Simulation summary

Calculations on ordered Ta0.5Nb0.5C (space group P1, no. 1) with DFT-PBEsol yield a lattice constant a of 3.143 Å, a lattice constant b of 5.446 Å and a lattice constant c of 8.313 Å.